DFT results

| Formula | Space group | Functional | Electron band mass [m0] |
|---|---|---|---|
| BrO3ScSr2 | P4/nmm | r2SCAN+rVV10 | 0.59 |